Computed values

When LiB26N26 [P-3] is calculated with r²SCAN+D4 (remark: the magnetic order is undecided), the net moment is 0.02 μB per atom.